r2SCAN meta-GGA predicts that grain boundary diffusion of S along the Σ5 (210)[001] symmetric tilt grain boundary in fcc Ag (remark: this method missed its lab check; may depend on the cell's width) has an energy of substitutional S paired with an Ag-site vacancy, relative to the lowest-energy S state there of 0.12 eV.